1. H-passivated Si(110) (one H per top Si atom) in which 7.2 H/nm² have been swapped for Br, removal of one surface atom as SiBr(g), 1.25 nm² cell: RPBE//r2SCAN+rVV10 (remark: not checked against measurements; a rebuilt layer, which a real surface needn't reach; an upper bound) energy cost of removal at the easiest site found, with any ligands abstracted from the surface 4.34 eV
2. bare AlN(10-10), surface Al atom (bonded to 3 N, and to C of the adsorbate; 0.1 Å above the adsorbate-free surface's top heavy atom) beside intact adsorbed C2H4, coverage 1.08 per nm²: r2SCAN ΔSCF on r2SCAN+rVV10 geometries (remark: its lab check passed, but had no case like this) binding energy offset of the aluminum 2p3/2 photoemission peak from the substrate's own peak 0.07 eV, Al 2p3/2 core-level shift excluding final-state screening, relative to the same line of the substrate -0.08 eV, Al 2p3/2 final-state shift vs. the substrate line 0.15 eV
3. gaseous MoCl3(OMe)⁻, quartet, anion of: trichloro(methoxo)molybdenum: ωB97X-D3(BJ) zero-point energy 1.219 eV
4. SiCl3N(CH3)2 adsorbed on Si-terminated hexagonal MoSi2(10-11): optB88-vdW//rev-vdW-DF2 (remark: the same calculation in rev-vdW-DF2 missed its lab check) adsorption energy E_ads (negative = bound) -0.80 eV, ΔEf (references: CH4(g), NH3(g), SiH4(g), HCl(g), H2(g)) -2.02 eV
5. first-order saddle point on the gas-phase protolysis pathway from WCl5 + N2H4 to W(NH2NH)Cl4 + HCl, doublet path, step 1 of 2: ωB97X-D3(BJ) imaginary frequency ν‡ (absolute value) 67 cm^-1, additional inter-reactant Cl–H bond distance 2.03 Å, Cl–H Mayer BO (additional inter-reactant bond) 0.22, net charge of the first reactant fragment from Hirshfeld population analysis -0.43 e, net spin population on the first reactant fragment 0.97
6. intermetallic CuAl2 in I4/mcm, unsupported (110) film with a thickness of 3.11 nm, made, 29 atomic layers, both faces Al-terminated and cut 1.35 Å above the next Al layer: RPBE on rescaled r2SCAN geometries (remark: this method missed its lab check on elements' work functions) Φ 4.33 eV
7. h-BN in P63/mmc, Sb_B: r2SCAN+rVV10 with HSE06 band edges (remark: such peaks were too low in GaN) emission maximum assuming radiative hole capture by a center of charge -2 3.63 eV
8. CHCHNH adsorbate on NiSi2(111), Si-terminated: rev-vdW-DF2 (remark: this method missed its lab check) formation energy w.r.t. CH4(g) + NH3(g) + H2(g) 1.99 eV
9. uncoated Cu2O(111) substrate, ordered monolayer of the carboxylic acid C12H22O2 (R-COOH → RCOO* + H*, R = undec-10-enyl, H* on a surface anion), 3.23 molecules per nm², 1 per cell: optB88-vdW on rev-vdW-DF2 geometries (remark: not checked against measurements; a non-stoichiometric surface may be more stable; protons moved, so the layer isn't quite the equation's product; includes a rearrangement of the surface) ΔE_rxn per molecule (vs uncoated surface + gas, negative if favourable) -2.70 eV
10. adsorbate-free Cu (111) facet, F atom (bonded to Ge, and to Cu of the surface; F-Ge 1.97 Å, F-surface Cu 2.01 Å; one of 2 alike) of intact adsorbed GeF4, coverage 1.14 per nm²: r2SCAN ΔSCF on r2SCAN+rVV10 geometries (remark: not checked against measurements; at best metastable, as a reacted form is lower) F 1s binding energy shift relative to F bonded to Ge in gas-phase GeF4 (work function of the adsorbate-free surface added) -6.03 eV, initial-state contribution to the F 1s core-level shift relative to F bonded to Ge in gas-phase GeF4, with the work function of the adsorbate-free surface added -2.33 eV, F 1s core-level shift minus its initial-state part, both relative to F bonded to Ge in gas-phase GeF4 and with the adsorbate-free surface work function added -3.70 eV
11. α-Al2O3, V_O–C_Al pair, charge +1, C1 symmetry, local vibrational mode: the 2nd highest of 2, mainly a stretch of O-C: DFT-r2SCAN KE(defect C)/KE(mode) 0.63, fraction of the mode's kinetic energy on one O atom 1.35 Å from the defect C atom 0.24, fraction of the mode's kinetic energy on one O atom 1.33 Å from the defect C atom 0.03, vibration angle of the defect's C atom with respect to the c-axis 88 °
12. reaction Ti(CH3CH(CH3)O)2(NH2)* + H* → Ti(CH3CH(CH3)O)(NH2)* + CH3CH(CH3)OH* on N/Ti-terminated TiN(100): RPBE//rev-vdW-DF2 (remark: this method puts whole depositions too far uphill) reaction energy relative to isolated adsorbed species, without coadsorbate interactions 0.95 eV
13. amorphous indium gallium zinc oxide with an atomic ratio of In:Ga:Zn = 1:3:2, O atom (bonded to 1 In and 2 Ga; 3.30 Å from the defect) at an O vacancy (charge +2; the missing O was bonded to 1 In, 1 Ga and 1 Zn; nearest metals In at 2.4 Å, Zn at 2.4 Å, Ga at 3.2 Å, Ga at 3.3 Å and In at 3.4 Å): LAK on r2SCAN geometries (remark: such values missed their lab check; a learned potential made the glass; includes a lasting rearrangement of the glass) ¹⁷O quadrupolar coupling constant C_Q 5.40 MHz
14. the gas-phase dissociation AlMe2(tBu) → AlMe2 + tBu: CCSD(T)//ωB97X-D3(BJ) (remark: not checked against measurements) bond dissociation energy (BDE) at 0 K 3.02 eV
15. amorphous Ga-Zn mixed oxide with a molar Ga-to-Zn ratio of 1:2, Ga atom (bonded to 4 O; 3.91 Å from the defect) at an O vacancy (charge 0; the missing O was bonded to 4 Zn; nearest metals Zn at 1.5 Å, Zn at 1.5 Å, Zn at 1.8 Å, Ga at 2.9 Å and Zn at 3.0 Å): DFT-r2SCAN (remark: such values missed their lab check; a learned potential made the glass; the sign means little, as η is near 1) ⁷¹Ga quadrupole coupling constant (C_Q) 9.4 MHz, quadrupolar asymmetry 0.90
16. In_Si defect 1.4 Å beneath the Si-terminated MnP-type RhSi(011) surface, axes b < a < c, In relaxes off the site: RPBE on rescaled rev-vdW-DF2 geometries (remark: the same calculation in rev-vdW-DF2 missed its lab check on pure metals) E_subst for In replacing Si, with μ(In) = E(InH3, gas) − (3/2)E(H2, gas) and μ(Si) = E(solid Si) per atom -0.09 eV, E_segr from a like site at 4.2 Å depth to this site (negative if exothermic) -0.52 eV